First-principles data

a-Si3N4 surface bearing 4.3 NH2 groups and 4.3 NH groups per nm², HfCl4 adsorbed on a full inhibitor layer of butylamine (bound by BuNH2 → C4H11N*; 1.7 per nm²), 1.16 nm² cell; optB88-vdW//r²SCAN+rVV10 (remark: not checked against measurements; one patch of a glass that a learned potential made; the slab has a lower form); molecular adsorption energy (negative if bound): -2.36 eV
clean Ru(0001), tetrakis(dimethylamido)titanium adsorbed on a full inhibitor layer of acetic acid (bound by AcOH → C2H3O2* + ½ H2; 7.6 per nm²), less one molecule per cell,, 1.57 nm² cell; rev-vdW-DF2//r²SCAN+rVV10 (remark: not checked against measurements); molecular adsorption energy (negative if bound): -0.49 eV
amorphous SiO2 with 4.1 OH per nm², HfCl4 adsorbed on a full inhibitor layer of trimethoxy(phenyl)silane (bound by SiPh(OMe)3 + H* → SiC8H11O2* + CH4O; 2.1 per nm²), less one molecule per cell,, 1.45 nm² cell; ωB97M-V//r²SCAN+rVV10 (remark: not checked against measurements; one patch of a glass that a learned potential made; the reference layer relaxed to a lower form; the slab has a lower form); molecular adsorption energy (negative if bound): -1.45 eV
clean Cu(111), tricarbonyl(2,3-dimethylbutadiene)ruthenium adsorbed on a full inhibitor layer of pyridine (bound by pyridine → C5H4N* + ½ H2; 4.7 per nm²), 1.48 nm² cell; optB88-vdW//r²SCAN+rVV10 (remark: not checked against measurements); molecular adsorption energy (negative if bound): -0.65 eV
amorphous Al2O3 with 7.2 OH per nm², MoF6 adsorbed on a full inhibitor layer of ethanol (bound by EtOH + OH* → C2H5O* + H2O; 5.4 per nm²), less one molecule per cell,, 1.11 nm² cell; r²SCAN+rVV10 (remark: not checked against measurements; one patch of a glass that a learned potential made; the slab has a lower form); molecular adsorption energy (negative if bound): -0.86 eV
clean (100)-oriented TiN surface, MoCl5 adsorbed on a full inhibitor layer of 1-hexyne (bound by BuCCH → C6H9* + ½ H2; 5.6 per nm²), less one molecule per cell,, 1.78 nm² cell; r²SCAN+rVV10 (remark: not checked against measurements; the adsorbed precursor is ionized, so this holds only at about one per cell); molecular adsorption energy (negative if bound): -1.69 eV
clean W(110), MoOCl4 adsorbed on a full inhibitor layer of (dimethylamino)trimethylsilane (bound by SiMe3(NMe2) → SiC5H14N* + ½ H2; 2.0 per nm²), less one molecule per cell,, 1.48 nm² cell; optB88-vdW//r²SCAN+rVV10 (remark: not checked against measurements); molecular adsorption energy (negative if bound): -5.39 eV
clean Mo(110), MoCl5 adsorbed on a full inhibitor layer of methanethiol (bound by MeSH → CH3S* + ½ H2; 7.8 per nm²), 1.54 nm² cell; rev-vdW-DF2//r²SCAN+rVV10 (remark: not checked against measurements; the adsorbed precursor is ionized, so this holds only at about one per cell); molecular adsorption energy (negative if bound): -2.05 eV
amorphous HfO2 with 6.7 OH per nm², (cyclopentadienyl)trimethoxohafnium adsorbed on a full inhibitor layer of bis(dimethylamino)dimethylsilane (bound by SiMe2(NMe2)2 + H* → SiC4H12N* + C2H7N; 1.7 per nm²), 1.19 nm² cell; r²SCAN+rVV10 (remark: not checked against measurements; one patch of a glass that a learned potential made); molecular adsorption energy (negative if bound): -0.85 eV
hydroxylated monoclinic ZrO2(-111) facet bearing 4.5 bridging OH groups per square nanometer, bis(ethylcyclopentadienyl)ruthenium adsorbed on a full inhibitor layer of acetylacetone (enol) (bound by Hacac + OH* → C5H7O2* + H2O; 3.0 per nm²), less one molecule per cell,, 1.33 nm² cell; ωB97M-V//r²SCAN+rVV10 (remark: not checked against measurements; the reference layer relaxed to a lower form); molecular adsorption energy (negative if bound): -1.05 eV